* AuCuPb4Sn4 in C2: PBE formation energy 0.00 eV/atom
* MgB in P63/mmc: optB88-vdW formation energy 0.20 eV/atom
* O2Ti (anatase): MACE-MPA-0+D3(BJ) (machine-learned potential) formation energy -3.22 eV/atom; vs expt.: formation enthalpy -939.7 kJ/mol (anatase, 298 K)
* Na2MnTlF7 in Ima2: PBE+U formation energy -2.69 eV/atom
* Ge4Se3Sn2Te3 in Cm: PBEsol formation energy -0.21 eV/atom
* FeSmSn in Pnma: PBE formation energy -0.33 eV/atom
* AlAsBiIn in R3m: SevenNet-l3i5 (machine-learned potential) formation energy -0.10 eV/atom
* O6Ru3V in R3: PBEsol (remark: doubtful) formation energy -1.22 eV/atom
* C5GeSi4 in I-4m2: PBEsol formation energy -0.14 eV/atom
* Al3Ga3InSb7 in Cm: PET-OMAD-S (machine-learned potential) formation energy -0.11 eV/atom
* AsIn3PSb in Cm: PET-MAD-S 1.6+D3(BJ) (machine-learned potential) formation energy -0.29 eV/atom
* PY in Fm-3m: PBEsol formation energy -1.68 eV/atom; vs expt.: formation enthalpy -73.7 kcal/mol, or -1.6 eV/atom (NaCl type)
* ZrTi3Si4 in Pm: LAK formation energy -0.74 eV/atom
* CdPbSeTe in R3m: SCAN (remark: doubtful: it includes the strain energy of another functional's geometry) formation energy -0.44 eV/atom
* S3Sb4Te3 in C2/m: PET-OMat-S+D3(BJ) (machine-learned potential) formation energy -0.19 eV/atom
* Al3AsP2 in I-4m2: optB88-vdW (remark: doubtful: it includes the strain energy of another functional's geometry) formation energy -0.69 eV/atom